Simulation summary

formula; symmetry; case; theory; remark; result
TiN(111)/orthorhombic Hf0.5Zr0.5O2/TiN(111) stack; -; "O atom (bonded to 2 Hf at 2.02 to 2.07 Å and 1 Zr at 2.14 Å; 3.5 Å into the orthorhombic Hf0.5Zr0.5O2 from the electrode's outer plane that the polarization points away from) in a stack"; r2SCAN ΔSCF; "atoms' shifts narrowly missed their lab check; one small model of the interface; the stack's own moments are left out; the shift's zero is unsure by a few tenths of an eV"; core-level O 1s binding-energy shift (relative to the mean line 3 to 5.5 Å from the metal in the orthorhombic Hf0.5Zr0.5O2) -0.28 eV
tetragonal WSi2; I4/mmm, No. 139; freestanding [110]-oriented nanowire, 0.58 nm in diameter,, 9 atoms per unit cell, composition W3Si6; r2SCAN; "this method missed its lab check on elements' work functions; partly reconstructed from the ideal cut; magnetic here, unlike the bulk, perhaps spuriously"; work function 4.70 eV
HfZrO4; Pc; Au on Hf's site, an ordered alloy, in its lowest form at each charge; HSE06; "the supercell may bias an open shell's anisotropy; not checked against measurements"; "transition level above the valence band top at a hydrostatic volume change of -1.5% (0/-1) 1.475 eV; transition level above the valence band top at a hydrostatic volume change of +1.5% (0/-1) 1.492 eV; transition level above the valence band top at -2% biaxial strain in the (001) plane (0/-1) 1.370 eV; transition level above the valence band top at +2% biaxial strain in the (001) plane (0/-1) 1.586 eV; transition level above the valence band top at -1% strain under uniaxial stress along [100] (0/-1) 1.464 eV; transition level above the valence band top at +1% strain under uniaxial stress along [100] (0/-1) 1.502 eV"
hcp Ru(11-20) roughened by a two-layer-high mound of about one monolayer of its own atoms; -; 80 Å² surface cell; PBEsol + Boltzmann transport; the same calculation in r2SCAN missed its lab check; "diffuseness 1 - p of electron scattering (share of drift momentum lost, 0 if specular) 0.802; added resistivity times thickness per surface of a thick film (averaged over current directions) 6.21 μΩ cm nm; added resistivity times thickness per surface of a thick film (current along [0001]) 3.60 μΩ cm nm; added resistivity times thickness per surface of a thick film (current along [1-100]) 8.81 μΩ cm nm"
transition state for H2O + Si(OCH3)(OSiH3)3 → Si(OH)(OSiH3)3 + CH3OH in the gas phase; -; "singlet path; second reactant: a molecular model of a methoxy group; surface modeled: silica"; ωB97X-D3(BJ); -; "H-O distance (breaking bond) 1.00 Å; H-O Mayer bond order (breaking bond) 0.88; C-O distance (breaking bond) 2.39 Å; C-O Mayer bond order (breaking bond) 0.13; H-O distance (forming bond) 4.13 Å; H-O Mayer bond order (forming bond) 0.00"
amorphous SiO2 with 4.1 OH per 100 Å² of surface; -; reaction O-H* + SiH4 → O-SiH3* + H2, 1.45 nm² of surface per supercell; r2SCAN+rVV10; "one patch of a glass that a learned potential made; the slab has a lower form"; "H-H distance at the transition state (a bond that the reaction forms) 1.03 Å; Si-O distance at the transition state (a bond that the reaction forms) 1.83 Å; O-H distance at the transition state (a bond that the reaction breaks) 1.19 Å; Si-H distance at the transition state (a bond that the reaction breaks) 1.71 Å; lower bound on the transition state's imaginary frequency 1023 cm-1; zero-point correction to the transition-state energy (relative to the separated reactants) -0.08 eV"
breakup of a free Mn(OH) molecule into atomic manganese and OH⁻ on electron capture; -; -; r2SCAN-D4//ωB97X-D3(BJ); not checked against measurements; thermochemical threshold energy at 0 K 2.19 eV
clean AlAs(110); -; "gain peak (mostly the antisymmetric C-H stretch of CH3 bonded to C; the 3rd highest in wavenumber of 3 such) in the infrared difference spectrum (after less before, reacting groups only, field normal to the surface, 20 cm-1 line width) of the step AsH2C(CH3)3(g) → AsHC(CH3)3* + H* (at two bonded surface atoms (bare Al and bare As)), 1.4 nm² cell"; r2SCAN+rVV10; the product may have lower forms; harmonic wavenumber 3037 cm-1
Mo substituting for Ru at the Σ5 (310)[001] symmetric tilt grain boundary in RuAl with the CsCl structure; -; Γ = 1/0.84 atoms/nm²; r2SCAN; not checked against measurements; segregation energy from a substitutional site in bulk RuAl (negative if bound) (most stable site) -1.17 eV
otherwise H-covered Ge(110); -; reaction Sb(CH3)3(g) → Sb(CH3)2* + CH3* (dissociative adsorption) at two bonded surface atoms (bare Ge and bare Ge), 1.36 nm² cell; HSE06-D3(BJ)//r2SCAN+rVV10; not checked against measurements; "adsorption energy before reaction (negative if bound) -1.44 eV; reaction energy (from the separated reactants to the product) -2.46 eV"
O interstitial at the a-SiO2/a-InGaZnO4 interface, structural model 2; -; host: amorphous InGaZnO4, depth from interface 2: 1.1 Å, coordination at charge +2: 2 In + 1 Zn, at charge -2: 2 In + 1 Zn; HSE06; "one site in one model; the defect moves or rebonds away from this site; this method missed its lab check; includes rebonding"; "vertical level above valence band of amorphous InGaZnO4 (charge +1 to 0) 2.90 eV; relaxation energy after the vertical transition (charge +1 to 0) 1.71 eV; mass-weighted displacement ΔQ between the charge states (+1/0) 7.0 amu^½ Å"
one Na atom on a freestanding ML h-BN membrane with a tetra-vacancy (N site and its three nearest-neighbour sites empty); -; -; RPBE on r2SCAN+rVV10 geometries; the same calculation in r2SCAN+rVV10 missed its lab check; "binding energy (at its deepest site, against the free atom, positive if bound) 2.91 eV; energy relative to the free atom (at the transition state for passing through) -2.82 eV; energy relative to an adatom on the pristine sheet (at its deepest site) -2.93 eV; energy relative to an adatom on the pristine sheet (at the transition state for passing through) -2.85 eV"
amorphous-phase AlOF; -; reaction Al* + 3 F* + 3 Si(CH3)3(OCH3)(g) → Al vacancy + Al(OCH3)3(g) + 3 SiF(CH3)3(g) at a top Al atom (originally bonded to 4 F and 2 O), after surface restructuring, in a cell of 1.39 nm²; ωB97M-V//r2SCAN+rVV10; "r2SCAN+rVV10 missed its lab check on which materials etch; one site of one small amorphous model"; overall reaction energy per atom removed 5.35 eV
clean, 2×1-reconstructed (001) face of silicon; -; band of the antisymmetric B-H stretch of BH2 bonded to two Ge (one mode per cell) at the reacting site after the step BH3(g) → BH2* + H* (at the two atoms of one dimer (bare Ge and bare Ge)), computational cell 2.4 nm² in area; PBEsol; the product may have lower forms; harmonic wavenumber 2547 cm-1
beta-Ga2O3; C2/m; C on Ga's site, tetrahedral Ga site, charge +1, C relaxed off the site, no free-carrier scattering, 1e20 defects/cm³, averaged over directions; PBEsol (partly with r2SCAN force constants) + T-matrix and Boltzmann transport; "the same calculation in r2SCAN missed its lab check on dopants that give free carriers; the defect's scattering is probably a little low"; "lattice thermal conductivity at 200 K 20.9 W/(m K); lattice thermal conductivity at 400 K 10.5 W/(m K); lattice thermal conductivity at 600 K 7.12 W/(m K)"
pristine C54-TiSi2(001); -; "reaction C4H10O3P* → C4H9* + HO3P* at a full inhibitor layer of butylphosphonic acid (bound by BuPO3H2 → PC4H10O3* + H*; 3.8 per nm²), 1.57 nm² of surface per supercell"; rev-vdW-DF2//r2SCAN+rVV10; "r2SCAN+rVV10 missed its lab check on layers' densities and losses; the products may lie far above their lowest places; the slab has a lower form"; reaction energy (to the adsorbed products) 1.97 eV
Si vacancy near the HfO2/Si(001) interface; -; on the Si side, 3.1 Å from interface 1 (HfO2 on the top (001) face of Si), site with 4 Si nearest neighbors; HSE06; "one site in one model; includes a wider rearrangement of the stack; the carrier is trapped on other atoms nearby; not converged with the cell's size; this method missed its lab check"; "transition level above valence band of Si (+2/+1) 0.71 eV; transition level below conduction band of Si (+2/+1) 0.42 eV; transition level above valence band of amorphous HfO2 (+2/+1) 2.91 eV; transition level below conduction band of amorphous HfO2 (+2/+1) 2.64 eV"
the aqueous cleavage of the Si-O bond of Si(OH)3-OGa(OH)2(H2O) (a cluster model of a silicate of Ga) by HF with H3O⁺; -; 3 further explicit waters, etchant at 1 mol/L, its parts already together, associative path; r2SCAN-D4/SMD//B3LYP-D4; "this method missed its lab check; the change with temperature is unreliable; the metal has fewer neighbors than in many solids, so may react far more easily than its film; the metal may hold too few waters; forms with a further bridge, which can be much lower, were left out"; log10 of the Eyring rate per bond in s⁻¹ (80 °C, 1 mol/L of preassociated etchant) 5.0
tetragonal CaCo2Si2; I4/mmm, No. 139; monocrystalline, zero surface specularity, mean over crystallographic orientations; RPBE + a Boltzmann size-effect model; "not checked against measurements; its bulk resistivity comes from a calculation that missed its lab check"; "square-wire resistivity at 295 K (5 nm wide) 44.8 μΩ cm; square-wire resistivity at 295 K (10 nm wide) 28.9 μΩ cm; square-wire resistivity at 295 K (20 nm wide) 20.8 μΩ cm; square-wire resistivity at 295 K (50 nm wide) 16.0 μΩ cm"
N_O in amorphous In-Ga oxide (In:Ga = 1:1); -; E_F at the CBM, chemical potentials referenced to ½N2 and ½O2; HSE06; "a learned potential made the glass; not checked against measurements, and a related check on crystals missed"; "standard deviation over sites of the formation energy (charge +1) 0.59 eV; standard deviation over sites of the formation energy (charge -1) 0.34 eV"
In-Ga-Zn oxide (amorphous, 1:1:4 metal atomic ratio); -; "O atom (neighbours Zn at 1.90 Å (which has 4 O), Zn at 1.97 Å (4 O), Zn at 1.98 Å (3 O), Zn at 1.99 Å (5 O); 3.06 Å from the defect) at an O vacancy holding one H (charge +1; as H on metal; the missing O was bonded to 4 Zn; nearest metals Zn at 2.0 Å, Zn at 2.0 Å, Zn at 2.0 Å, Zn at 3.0 Å and Zn at 3.4 Å)"; r2SCAN; "such values missed their lab check; a learned potential made the glass"; "quadrupole coupling C_Q of ¹⁷O -1.51 MHz; field-gradient asymmetry η 0.73"
GaAs (F-43m) with O on 3.12% of the As sites (6.9×10²⁰ cm⁻³); -; periodic array of neutral dopants, at the undoped r2SCAN lattice, no spin-orbit coupling; LAK on r2SCAN geometries; "not checked against measurements; its carriers are neither clearly free nor bound"; "theoretical mean energy of the impurity band in the gap (above the valence band edge) 1.07 eV; theoretical bottom of the impurity band in the gap (above the valence band edge) 0.40 eV; theoretical top of the impurity band in the gap (above the valence band edge) 1.22 eV; filling of the impurity band in the gap 50 %; share on O of the impurity band in the gap 7 %; share on O's neighbors of the impurity band in the gap 36 %"
a 3-atom Pt cluster on Cu(111); -; lowest form found, unreacted with the surface; PBEsol; "the same calculation in r2SCAN+rVV10 missed its lab check; the program warned about an electronic state"; binding energy per atom against free atoms (positive if bound) 5.41 eV
aqueous [Pd(OH)3(H2O)3]⁺; -; octahedral, singlet; ωB97M-V/SMD//B3LYP-D4 with 12 explicit outer waters; -; mean total intrinsic atomic orbital charge on the outer waters 0.35 e
Ti site occupied by Al in a stack of amorphous Al2O3 between two TiN(001) contacts; -; at interface 1 in the electrode's terminating plane, bound to 5 N + 1 O, defect density 8.6×10¹³ per cm²; LAK; "one site in one model; not checked against measurements"; formation energy at the electrode's Fermi level (against fcc Al and hcp Ti) 1.42 eV
In-Ga-Zn oxide (amorphous, 5:1:6 metal atomic ratio); -; "O atom (of a hydroxyl; neighbours Zn at 2.10 Å (which has 4 O), In at 2.25 Å (6 O), In at 2.32 Å (6 O); H at 0.973 Å; 0.97 Å from the defect) at interstitial H (charge +1; as a hydroxyl; nearest metals Zn at 2.3 Å, Zn at 2.5 Å, In at 2.5 Å, In at 2.7 Å and In at 2.9 Å), 1 eV broadening, energies calibrated against the measured ZnO peak"; r2SCAN with half a core hole; "not checked against measurements; a learned potential made the glass"; "peak cross-section of the O K-edge absorption (1st of 2 peaks) 1.15 Mb; peak cross-section of the O K-edge absorption (2nd of 2 peaks) 1.41 Mb"
cubic C; Fd-3m, No. 227; tensile loading in the [221] direction, uniaxial stress state; r2SCAN; on a coarse k-mesh that may miss the band edges; band gap (at r2SCAN's highest stress) 1.04 eV
tetragonal (P42/nmc) HfO2 with Al on 6.25% of the cation sites and compensating vacancies on 1.56% of the O sites; -; stress-free, one quasi-random Hf30Al2O63 cell; r2SCAN; "not checked against measurements; the tetragonal cell is distorted, and is tetragonal only on average"; mean optical permittivity 4.60
(010)-oriented monoclinic HfO2 between two (001)-oriented TiN electrodes with O added at an areal density of 3.7 nm⁻²; -; "O atom (bonded to 1 Ti at 1.70 Å and 1 Mg at 1.96 Å with an angle of 127°; bonded to the added Mg; 2.0 Å into the monoclinic HfO2(010) from the electrode's outer plane) at Mg on Hf's site (3.2 Å into the monoclinic HfO2(010) from the electrode's outer plane) in a stack"; LAK ΔSCF on r2SCAN geometries; "atoms' shifts narrowly missed their lab check; one small model of the interface"; core-level O 1s binding-energy shift (relative to the same atom without the defect) -0.56 eV
amorphous phase of Si4O5N2; -; one triplet O2 molecule, at one cell's bottleneck, in a ring of 7 Si, 2 N and 5 O atoms, centred 2.02 Å from the nearest atom of the undisturbed glass, closest contact O to N 2.32 Å; rev-vdW-DF2 on r2SCAN+rVV10 geometries; "not checked against measurements; a learned potential made the glass; the search can miss sites where the gas takes an electron or reacts"; "barrier to permeation (highest point of the easiest path through the glass, relative to the free gas) 2.19 eV; barrier to diffusion (highest point of the easiest path through the glass, relative to the lowest site) 2.32 eV"
amorphous In-Ga-Zn oxide (In:Ga:Zn = 1:1:2); -; "Zn atom (neighbours O at 1.87, 1.88 and 1.91 Å; nearest metal Zn at 2.89 Å; 2.07 Å from the defect) at an O vacancy (charge +1; the missing O was bonded to 1 Ga and 2 Zn; nearest metals Ga at 1.9 Å, Zn at 2.1 Å, Zn at 2.5 Å, Zn at 3.2 Å and Ga at 3.3 Å)"; r2SCAN; "not checked against measurements; a learned potential made the glass; the isotropic part lacks core polarization; this form is never the stable one in HSE06"; "isotropic ⁶⁷Zn hyperfine coupling 25.4 MHz; principal ⁶⁷Zn hyperfine value (smallest in size) 20.9 MHz; principal ⁶⁷Zn hyperfine value (middle in size) 22.0 MHz; principal ⁶⁷Zn hyperfine value (largest in size) 33.4 MHz"
SiH3SiH2 adsorbed on Si-terminated TaSi2(10-12) precovered with 6.5 I per nm²; -; 1.53 nm² cell; optB88-vdW//rev-vdW-DF2; "the same calculation in rev-vdW-DF2 missed its lab check on clean surfaces; the surface itself rearranges; an adsorbed state may be short-lived; the search may have missed a lower arrangement of the layer"; "formation energy (against SiH4(g) and H2(g)) 0.75 eV; change in adsorption energy from the clean surface (positive if weaker) 1.75 eV"